{"compound": "Ba2TiO4", "space_group": "P21/c", "system": "Bi substituting for Ba (8-fold site), 1 in 8", "method": "DD-r²SCANH", "calculated energy gap between occupied and unoccupied states [eV]": 3.067, "total magnetic moment per cell [μB]": 1, "maximum spin magnetic moment on a single atom [μB]": 0.188}
{"compound": "β-InSe", "system": "point defect Sn_Se, on 1 of 16 sublattice sites", "method": "vdW-DF2", "calculated energy gap between occupied and unoccupied states [eV]": 0.000}
{"compound": "Sr-Sn compound Sr5Sn3", "space_group": "Fmmm, #69", "method": "BEEF-vdW", "calculated energy gap between occupied and unoccupied states [eV]": 0.000}
{"compound": "NaBa4B3N6", "space_group": "Im-3m, #229", "system": "point defect N_i^0, 28-atom supercell", "method": "SCAN0", "calculated energy gap between occupied and unoccupied states [eV]": 3.179, "total magnetic moment per cell [μB]": 1, "maximum spin magnetic moment on a single atom [μB]": 0.358}
{"compound": "In6PAs2Sb3", "space_group": "P3m1, #156", "system": "point defect Ge_As (site 2 of 2), on 1 of 6 sublattice sites", "method": "DFT-PBEsol", "calculated energy gap between occupied and unoccupied states [eV]": 0.000}
{"compound": "Sn3GeSi10", "space_group": "R3m, #160", "system": "point defect V_Si^0 (site 7 of 10), 42-atom supercell", "method": "PBE0-1/3", "remark": "doubtful: the run may have ended in a false, metastable or unconverged electronic or spin state", "calculated energy gap between occupied and unoccupied states [eV]": 0.000, "total magnetic moment per cell [μB]": 0.000, "maximum spin magnetic moment on a single atom [μB]": 0.042}
{"compound": "Mo2S3Te", "space_group": "Pmc21", "system": "neutral S vacancy (site 3 of 3), 24-atom cell", "method": "r²SCAN+rVV10", "calculated energy gap between occupied and unoccupied states [eV]": 0.190}
{"compound": "In2GaAs2Sb", "space_group": "P1", "system": "neutral As vacancy (site 3 of 4), 36-atom cell", "method": "DFT (r2SCAN)", "calculated energy gap between occupied and unoccupied states [eV]": 0.000}
{"compound": "Ba2CuBiO6 (barium copper bismuth oxide)", "space_group": "I4/mmm, #139", "system": "point defect Au_Cu, on 1 of 4 sublattice sites", "method": "AM05", "calculated energy gap between occupied and unoccupied states [eV]": 0.130}
{"compound": "antiperovskite Ba3SnO", "space_group": "Pm-3m", "method": "hybrid DFT (HSE06)", "calculated energy gap between occupied and unoccupied states [eV]": 0.000}
{"compound": "Ga8P3As3Sb2", "space_group": "Amm2, #38", "system": "point defect Sn_Ga (next to 4 As), on 1 of 16 sublattice sites", "method": "WC", "calculated energy gap between occupied and unoccupied states [eV]": 0.000}
{"compound": "Be3Zn3SeTe5", "space_group": "P3m1, #156", "system": "point defect I_Te (site 5 of 5), on 1 of 15 sublattice sites", "method": "DD-r²SCANH", "calculated energy gap between occupied and unoccupied states [eV]": 0.000}
{"compound": "ScAlO3 perovskite", "space_group": "Pnma", "system": "Ti substituting for Sc, 1 in 8", "method": "hybrid DFT (HSE06)", "calculated energy gap between occupied and unoccupied states [eV]": 3.124, "total magnetic moment per cell [μB]": 1, "maximum spin magnetic moment on a single atom [μB]": 0.809}
{"compound": "CoPO4", "space_group": "Pnma, #62", "system": "point defect Ni_Co, 25% Ni-doped", "method": "r²SCAN+rVV10", "remark": "not the ground state", "calculated energy gap between occupied and unoccupied states [eV]": 0.300}
{"compound": "As4Se3", "space_group": "R-3m, #166", "system": "point defect Sn_As (3-fold site), on 1 of 16 sublattice sites", "method": "HSE06+D3(BJ)", "calculated energy gap between occupied and unoccupied states [eV]": 0.000}
{"compound": "MoReS4 (molybdenum rhenium sulfide)", "system": "point defect V_Mo^0 (site 1 of 2) in a sheet, 36-atom supercell", "method": "hybrid DFT (HSE06)", "remark": "doubtful: a missing or small moment may come from starting with too little spin, or none", "calculated energy gap between occupied and unoccupied states [eV]": 0.000}